Calculated properties

compound & symmetry & system & method & theoretical gap between filled and empty levels [eV] \\
\hline
SnSi$_4$C$_5$ & I$\bar{4}$ & V$_\text{Si}^{0}$, 30-atom supercell & mBJ & 1.231 \\
Cd$_2$SeTe & P3m1 & Bi$_\text{Te}$, 1/9 substitution & r²SCAN+D3(BJ) & 0.000 \\
SnSi7 & I-42m & Co substituting for Si (site 1 of 3), 1 in 28 & DFT (PBE) & 0.000 \\
Sc$_5$GaN$_6$ & P$\bar{3}$m1 & C$_\text{N}$ (site 3 of 3), doped with 16.7% carbon & HSE06 hybrid DFT & 0.000 \\
In3GaTeSe3 & P3m1 & - & BLYP+D3(BJ) & 0.050 \\
GeSi$_4$ & R$\bar{3}$m & As$_\text{Si}$ (site 1 of 4), doped with 12.5% arsenic & optB88-vdW & 0.000 \\
luzonite-type Ga$_3$InAs$_4$ & - & - & DFT (PBEsol) & 0.081 \\
Al$_2$InAs$_3$ & Imm2 & Se$_\text{As}$ (next to 3 Al and 1 In), doped with 6.67% selenium & DFT (PBE) & 0.000 \\
Ga$_5$As$_2$Sb$_3$ & Cm & Te$_\text{Sb}$ (site 2 of 3), 1/9 substitution & PBE+rVV10L & 0.000 \\
Al$_2$Ga$_3$In$_2$As$_7$ & P1 & V$_\text{As}^{0}$ (next to 3 Al and 1 In), 28-atom supercell & DFT (PBEsol) & 0.000 \\
Ge$_7$Si$_3$ & Cm & Ge$_\text{i}^{0}$, 30-atom supercell & DFT-LDA & 0.032 \\
Ge$_5$SiN$_8$ & Pm & Ga$_\text{Ge}$ (site 1 of 5), 1/10 substitution & B3LYP & 0.000 \\